{"compound": "gas-phase abstraction Rh(MeCp)(chd) + OH → Rh(cyclo[C(CH2)CHCHCHCH])(chd) + H2O", "system": "chd: 1,3-cyclohexadiene", "method": "PW6B95-D3(BJ) on a saddle from the learned potential OrbMol-v2", "remark": "not checked against measurements; DFT didn't confirm this saddle", "electronic energy of the doublet transition state relative to the separated reactants [kJ mol⁻¹]": -10.4}
{"compound": "gas-phase ligand exchange Pt(MeCp)(CH3)3 + GeH4 → PtH(MeCp)(CH3)2 + GeH3CH3", "method": "PW6B95-D3(BJ) on a saddle from the learned potential OrbMol-v2", "remark": "not checked against measurements; DFT didn't confirm this saddle", "Eel(TS) − ΣE_el(isolated reactants) for the singlet path [kJ mol⁻¹]": 139.7}
{"compound": "gas-phase ligand exchange PtH(MeCp)(CH3)2 + SiH4 → PtH2(MeCp)(CH3) + SiH3CH3", "method": "PBE0-D3(BJ) on a saddle from the learned potential OrbMol-v2", "remark": "not checked against measurements; DFT didn't confirm this saddle", "Eel(TS) − ΣE_el(isolated reactants) for the singlet path [kJ mol⁻¹]": 145.4}
{"compound": "gas-phase protolysis PtH2(CH3)Cp + H2 → PtH3Cp + CH4", "method": "ωB97M-V on a saddle from the learned potential OrbMol-v2", "remark": "not checked against measurements; DFT didn't confirm this saddle", "Eel(TS) − ΣE_el(isolated reactants) for the singlet path [kJ mol⁻¹]": 347.0}
{"compound": "the gas-phase oxidative addition Cu(hfac) + SiH2Cl2 → CuH(SiHCl2)(hfac)", "system": "hfac: hexafluoroacetylacetonate", "method": "ωB97M-V on a saddle from the learned potential OrbMol-v2", "remark": "not checked against measurements; DFT didn't confirm this saddle", "triplet TS2 electronic energy versus separated reactants, 2-step path [kJ mol⁻¹]": 223.3}
{"compound": "gas-phase oxidative addition NbHCp2 + SiH2Cl2 → NbH(SiH2Cl)Cp2Cl", "method": "r²SCAN-D4 on a saddle from the learned potential OrbMol-v2", "remark": "not checked against measurements; DFT didn't confirm this saddle", "E(TS) − E(separated reactants), triplet path [kJ mol⁻¹]": 118.3}
{"compound": "gas-phase formation of MoH2F4 and HF from MoHF5 and H2 by protonolysis", "method": "PW6B95-D3(BJ) on a saddle from the learned potential OrbMol-v2", "remark": "not checked against measurements; DFT didn't confirm this saddle", "Eel(TS) − ΣE_el(isolated reactants) for the singlet path [kJ mol⁻¹]": 93.5}
{"compound": "vapor-phase conversion of Co(CH2CHCH2)(CO)3 and Al(CH3)3 into Co(CH3)(CO)3 and Al(CH2CHCH2)(CH3)2 by exchange of ligands", "method": "r²SCAN-D4 on a saddle from the learned potential OrbMol-v2", "remark": "not checked against measurements; DFT didn't confirm this saddle", "electronic energy of the transition state for step 1 of 2 on the singlet pathway relative to the separated reactants [kJ mol⁻¹]": 68.7}